Simulation summary

According to r²SCAN, a Ga atom (bonded to 4 O; 3.39 Å from the defect) at an O vacancy (charge +2; the missing O was bonded to 2 In and 2 Ga; nearest metals In at 1.8 Å, Ga at 2.1 Å, In at 2.2 Å, Ga at 2.6 Å and Ga at 3.4 Å) in a-In-Ga-O (cation ratio In:Ga = 2:1) (remark: not checked against measurements; a learned potential made the glass; includes a lasting rearrangement of the glass; without the cell's charged background, about 0.2 eV higher per unit of positive charge; with the core hole its sign may differ) has an initial-state Ga 1s binding-energy shift (relative to its element's mean in the defect-free film) of 0.38 eV and an initial-state Ga 1s binding-energy shift (relative to the same atom without the defect) of 0.28 eV. According to HSE, the complex formed by H at an interstitial site and a B-on-C substitution in 4H-carborundum (P6_3mc) (quasi-cubic C site, spin moment 1 μB in charge state -1 and 0 μB in charge state -2) (remark: one charge is never the lowest (negative U); the pair isn't bound at some charges; one vibration describes it poorly; such barriers missed their lab check, and real ones can be far lower) has a classical capture barrier from the configuration-coordinate curves (electron capture at charge -1) of 0.17 eV. According to PBEsol on HSE06 geometries, the complex formed by an Al monovacancy and a Hf-on-Al substitution in aluminium nitride (q = +1, S = 3/2, approximate Cs symmetry) (remark: the ground state is unsure) has a net spin on all the Al atoms of 0.07 electrons, a net spin on all the Hf atoms of 0.00 electrons and a net spin on all the N atoms of 2.93 electrons. According to HSE, near-interface H interstitial in GeO2/Ge(110) (1.8 Å from interface 2 in a-GeO2, bonded to 1 O for q = +1 and to 1 O for q = -1) (remark: one site in one model; one charge is only metastable; the H stays a proton, with its electrons on the stack's own atoms; its depth differs with its charge; this method missed its lab check) has a transition level above valence band of amorphous GeO2 (+1/-1) of 4.15 eV and a transition level below conduction band of amorphous GeO2 (+1/-1) of 1.04 eV. According to HSE, Au on Si's site next to S on Si's site in diamond cubic Si (Fd-3m) (charge 0, spin 1/2, about Cs symmetry, nucleus: Si with 4 Si at 2.35 to 2.36 Å, 5.86 Å from the atom with the most spin, mean of 2 alike) (remark: the isotropic part lacks core polarization) has a principal ²⁹Si hyperfine value (smallest in size) of -8.69 MHz, a principal ²⁹Si hyperfine value (middle in size) of -8.93 MHz and a principal ²⁹Si hyperfine value (largest in size) of -14.5 MHz. At the rev-vdW-DF2 level, the reaction Cu(hfac)(cod)* → Cu(CF3C(O)CC(CF3)O)(cod)* + H* on Al-terminated θ-CuAl2(001) precovered with 13.7 H per nm² (1.83 nm² cell, cod: 1,5-cyclooctadiene, hfac: hexafluoroacetylacetonate) (remark: the surface itself rearranges; the layer rearranges into a higher form than its reference, and a lower one may exist; may include a further rebuilding of the surface) shows a C-H distance in the transition state (breaking bond) of 1.89 Å, a magnitude of the transition state's imaginary frequency (rigid slab) of 921 cm-1 and a zero-point correction to the forward barrier of -0.22 eV. According to harmonic transition-state theory on RPBE//rev-vdW-DF2, the reaction SiHCl3* → SiHCl2* + Cl* on Si-terminated NbSi2(10-12) precovered with 16.3 F per nm² (1.53 nm² cell) (remark: the layer has a lower arrangement that the search missed; the barrier may be too high, as the path starts above the reactants' lowest state; the surface itself rearranges; the layer rearranges into a higher form than its reference, and a lower one may exist; may include a further rebuilding of the surface) has a log10 of the reaction probability per collision from the gas (300 °C, if the layer doesn't block it) of -55.5. At the r²SCAN level, cobalt monosilicide (P2_13) (B20 structure, (001)[010] shear, other stresses relaxed) shows a distance between the Co-Co neighbours that the load stretches most (at 15.8% shear strain) of 3.014 Å, a distance between the Co-Co neighbours that the load stretches most (at 16.4% shear strain) of 3.040 Å, a distance between the Co-Co neighbours that the load stretches most (at 17.5% shear strain) of 3.083 Å and a distance between the Co-Co neighbours that the load stretches most (at 21% shear strain) of 3.263 Å. At the HSE level, the complex formed by an O monovacancy and a Sc-on-Hf substitution in hafnium zirconate (Pc) (polar orthorhombic phase, Hf and Zr in alternate (001) planes, charge 0, spin 1/2, on the O site with 2 Hf and 1 Zr at a mean 2.11 Å, about C1 symmetry, nucleus: O with 2 Hf at 2.09 to 2.34 Å and 2 Zr at 2.18 to 2.22 Å, 2.22 Å from the atom with the most spin) shows a principal ¹⁷O hyperfine value (smallest in size) of -8.01 MHz, a principal ¹⁷O hyperfine value (middle in size) of -8.14 MHz, a principal ¹⁷O hyperfine value (largest in size) of -20.0 MHz and a core-polarization part of the isotropic ¹⁷O hyperfine coupling of 2.49 MHz. At the BEEF-vdW on rev-vdW-DF2 geometries level, an ordered monolayer of C6H6O (R-OH → RO* + ½ H2, R = phenyl) on clean platinum (111) surface (areal density 4.28 nm⁻², 2-molecule supercell) (remark: not checked against measurements) shows a reaction energy per molecule (from the uncoated surface and the gas, negative if favourable) of 0.39 eV and a work function of the uncoated surface of 5.92 eV. At the r²SCAN level, an extra Ir atom in amorphous MgSiO3 (charge -1, mean over cells' lowest sites) (remark: this method missed its lab check; a learned potential made the glass) shows a distance from Ir to its nearest atom of 2.04 Å. According to r²SCAN, Ni solute at the Σ5(001) twist GB in bcc Mo (dopant on Mo site, 2.01 dopant atoms/nm²) has a shortest Ni-Mo distance of 2.49 Å, a Bader charge of the Ni solute of -0.65 e and an expansion normal to the boundary, relative to the clean one of -0.09 Å. At the r²SCAN level, an O atom (bonded to 2 In and 2 Ga; 3.16 Å from the defect) at an O vacancy holding one H (charge -1; as H on metal; the missing O was bonded to 2 In and 1 Ga; nearest metals In at 1.6 Å, Ga at 1.8 Å, In at 2.5 Å, Ga at 3.1 Å and Ga at 3.3 Å) in a-In-Ga-O (cation ratio In:Ga = 1:2) (remark: not checked against measurements; a learned potential made the glass; metals trap two of the electrons, and in HSE06 such forms are almost never as stable as charge +1; without the cell's charged background, about 0.2 eV higher per unit of positive charge; with the core hole its sign may differ) shows an initial-state O 1s binding-energy shift (relative to its element's mean in the defect-free film) of -0.16 eV and an initial-state O 1s binding-energy shift (relative to the same atom without the defect) of -0.12 eV. According to r²SCAN+rVV10, a freestanding (100)-oriented HfO2 thin film 6 cation layers thick, cut from the ferroelectric orthorhombic Pca2_1 phase (polar c axis, 1×2 surface cell (51 Å²), unpassivated, 2 Dy_Hf + 1 V_O per cell, Dy in the subsurface (second) cation layer) (remark: this method missed its lab check; the doped film is only metastable with the dopants in the middle; includes a rearrangement of a face with the dopants in the middle) has a segregation energy from the film's middle (negative if favorable) of -0.235 eV per Dy. According to r²SCAN+rVV10, Al(111)-supported Rh3 cluster (putative ground state, reactive adsorption included) (remark: this method missed its lab check; it reacts with the surface, and a lower structure may well be missing) has a binding energy per atom against isolated adatoms (positive if bound) of 0.63 eV. At the GGA-PBEsol level, cobalt metal (Fm-3m) (sheared along [11-2] on (111), cell otherwise free to relax) (remark: this method missed its lab check; in PBEsol an instability sets in before the peak) shows an ideal shear strength (first peak of the true stress) of 6.17 GPa and a ratio of the ideal strength to the shear modulus of 0.068. At the ωB97M-V//ωB97X-D3(BJ) level, the gas-phase abstraction Ru(acac)3 + H → Ru(CH3C(O)CHC(CH2)O)(acac)2 + H2 (acac: acetylacetonate) (remark: this method missed its lab check on transition metals' reaction enthalpies) shows a reaction enthalpy at 298 K of -40.5 kJ/mol, a Gibbs energy of reaction at 100 °C and 1 bar of -46.3 kJ/mol, a Gibbs energy of reaction at 200 °C and 1 bar of -48.2 kJ/mol, a Gibbs energy of reaction at 300 °C and 1 bar of -50.3 kJ/mol and a Gibbs energy of reaction at 400 °C and 1 bar of -52.4 kJ/mol. According to r²SCAN+rVV10, the reaction Si-Si + HBr → Si-Br + H-Si of one molecule with one Si-Si bond in a-SiOₓ (x = 1.75, Si40O70 model) (after reaction, typical Si–Si bond of 2.38 Å (attacked Si: 3 O, 1 Si, leaving Si: 3 O, 1 Si at 107°, 108°, 118° to the bond)) (remark: the glass is a bond-switching model) has a distance from the attacked Si to the leaving Si of 3.38 Å, a distance from the attacked Si to the molecule's Br of 2.22 Å, a distance from the molecule's Br to the transferred H of 2.80 Å and a distance from the leaving Si to the transferred H of 1.45 Å. At the ωB97M-V//ωB97X-D3(BJ) level, the gas-phase dissociative ionization e⁻ + Ni(CO)2(NCMe) → Ni(CO)2 + MeCN⁺ + 2 e⁻ (NCMe: acetonitrile) (remark: not checked against measurements; unsure, as CCSD(T) disagrees) shows a thermochemical threshold energy at 0 K of 12.82 eV. At the TASK on r²SCAN geometries level, Zn2SnO4 (P4122) containing 7.7×10²⁰ cm⁻³ substitutional Al on Zn sites (3.12% site fraction) (charge-neutral periodic doping, site bonded to 6 oxygen atoms, cell fixed to the undoped r2SCAN lattice, no spin-orbit interaction) (remark: not checked against measurements) shows a dopant scattering potential for electrons (rms matrix element times cell volume, between states 0.63 Å⁻¹ apart and 1.11 eV from the band edge) of 28 eV Å³. According to PBE0-D3(BJ)/SMD//B3LYP-D4, Ge–Ge bond scission by HF2⁻ in water for the germanium model cluster Ge(OH)2F–GeH3 (3 additional explicit H₂O, etchant at 1 mol L⁻¹, associative reaction path) (remark: this method missed its lab check) has a Gibbs energy of the reactant complex relative to the separated reactants (25 °C) of 16.4 kJ/mol, a Gibbs energy of the first intermediate relative to the separated reactants (adduct, 25 °C) of 13.4 kJ/mol, a Gibbs energy of the second transition state relative to the separated reactants (Ge-F forms and 2 H transfers, 25 °C) of 74.9 kJ/mol, a Gibbs energy of the second intermediate relative to the separated reactants (adduct, 25 °C) of 38.4 kJ/mol, a Gibbs energy of the third transition state relative to the separated reactants (Ge-Ge breaks, 25 °C) of 140.8 kJ/mol and a Gibbs energy of the third intermediate relative to the separated reactants (with the bond broken and a new group on the center, 25 °C) of 122.3 kJ/mol. According to HSE, a Si vacancy near the interface between SiO2 and relaxed Si0.5Ge0.5(001) (1.8 Å into the Si0.5Ge0.5 from interface 2, at a site bonded to 1 Ge + 1 O + 2 Si) (remark: one site in one model; not converged with the cell's size; this method missed its lab check) has an effective correlation energy U (charge -1) of 0.45 eV. At the r²SCAN molecular dynamics level, one impact of a neutral 25 eV H atom on bare amorphous InGaZnO4 (incident along the normal, aimed at a point 0.1 Å from the highest In atom, on a line that passes 1.69 Å from O at the top and 0.10 Å from In 1.2 Å below the top, slab at 0 K) (remark: the pseudopotentials make the closest collision's repulsion too high; one trajectory, not a mean; a learned potential made the glass) shows a greatest recoil energy of any of the slab's Ga atoms of 0.02 eV and a greatest recoil energy of any of the slab's Zn atoms of 0.02 eV. According to a mean-field microkinetic model on optB88-vdW//rev-vdW-DF2 (worse than guessing on published processes), MoSi2 thermal ALD with an ABC sequence of MoBr4, Si2Cl6 and H2 on Si-terminated hexagonal MoSi2(10-11) (doses: 10 Pa for 2 s then 100 Pa for 10 s then 100 Pa for 10 s, with 5 s purges) (remark: this model missed its lab check; growth from the precursor alone may be false; some by-products' volatility is assumed; saturation is unsure, as dense layers rebuild the surface; self-limited growth, off the film's composition) has a net Mo growth per cycle (300 °C) of 0.79 atoms/nm², a net Si growth per cycle (300 °C) of 0.00 atoms/nm², a net Mo growth per cycle (400 °C) of 1.9 atoms/nm² and a net Si growth per cycle (400 °C) of 0.050 atoms/nm². According to HSE, W replacing Ga near the interface of an amorphous HfO2 layer on amorphous InGa3Zn2O8 (0.9 Å from interface 2 in a-InGa3Zn2O8, coordinated by 4 O) (remark: one site in one model) has a net spin moment (charge state 0) of 1 μB, a length of the W atom's shortest bond, to O (charge state 0) of 1.799 Å, an intrinsic atomic orbital (IAO) charge of the W atom (charge state 0) of 1.48 e and a largest Hirshfeld spin of one atom, on W (charge state 0) of 0.78 μB. According to r²SCAN-D4/SMD//B3LYP-D4 with no outer waters, the binding of C6H18N4 to [In(H2O)6]³⁺ in water to give [In(C6H18N4)(H2O)2]³⁺ and 4 H2O (ligand, in any protonation state: triethylenetetramine) (remark: the same calculation in ωB97M-V/SMD missed its lab check; the method's mean absolute error on like measurements is 10.1 log units) has a log10 of the binding constant at 25 °C of 33.0. At the ωB97M-V//ωB97X-D3(BJ) level, the gas-phase dissociative ionization e⁻ + S(NEt2)2 → S(NEt2) + NEt2⁺ (rearranged) + 2 e⁻ (remark: not checked against measurements) shows a thermochemical threshold energy at 0 K of 7.08 eV. According to rev-vdW-DF2 with HSE06 band edges, a Cd-on-Al substitution in luzonite-type AlAs4Ga3 (ordered alloy, elemental reference states for all atomic chemical potentials) (remark: not checked against measurements) has a formation energy with Fermi level in mid gap of 1.29 eV and a most stable charge with Fermi level in mid gap of -1 e. According to one-shot HSE06 on r²SCAN+rVV10 orbitals and geometries, a free-standing (101) film of 6 cation layers cut from tetragonal (P42/nmc) Hf0.5Zr0.5O2 (indexed on a 3.6 × 3.6 × 5.2 Å cell, Hf and Zr in alternate planes, with 2 H2O taken up on each face, doped with 1 La for Hf and 1 interstitial H per 45 Å² cell, dopants in the second cation layer at the face with the higher vacuum level before doping) (remark: not checked against measurements; sensitive to the arrangement of H; the k-mesh can miss a band edge) has an ionisation energy (face with the higher vacuum level before doping) of 7.61 eV, an ionisation energy (face with the lower vacuum level before doping) of 7.66 eV, an electron affinity (face with the higher vacuum level before doping) of 1.92 eV, an electron affinity (face with the lower vacuum level before doping) of 1.96 eV and a theoretical band gap (counting any surface states) of 5.7 eV. According to r²SCAN+rVV10, the etch reaction 1/2 Sc2O3(s) + 3 Hhfac(g) → Sc(hfac)3(g) + 1.5 H2O(g) of bulk Sc2O3 (Ia-3) (remark: the last uptake includes an O atom's return to its site) has an overall reaction energy per atom removed of -0.52 eV. At the RPBE//r²SCAN+rVV10 level, the etch step (*N)2SnF2 + HCl(g) → (*N)SnClF2 + *NH (HCl breaking the Sn-N back bond; once the site has reacted with 1 HF; Sn in place of the reacting Si atom; the site also has a dative bond to *NH2) on (0001) surface of β-Si3N4 terminated by NH2 (6.0 nm⁻²) and NH (6.0 nm⁻²) (1.50 nm² supercell) (remark: not checked against measurements; a proton is already shared or passed in the adsorbed state) shows an adsorption energy before reaction (negative if bound) of -0.50 eV. At the r²SCAN with half a core hole level, an O atom (neighbours Ga at 1.89 Å (which has 4 O), Zn at 2.07 Å (5 O), Zn at 2.09 Å (4 O), In at 2.20 Å (6 O)) in amorphous phase of In-Ga-Zn-O with 2:1:3 cation stoichiometry (defect-free, melt-quenched sample 5, broadened by 1 eV, energy scale aligned to the experimental peak of ZnO) (remark: such values missed their lab check; a learned potential made the glass) shows an onset of the O K-edge absorption (where the cross-section reaches 0.25 Mb) of 532.40 eV, a centroid of the O K-edge absorption (over 528 to 548 eV) of 538.95 eV, a peak energy of the O K-edge absorption (1st of 2 peaks) of 534.6 eV and a peak energy of the O K-edge absorption (2nd of 2 peaks) of 537.5 eV.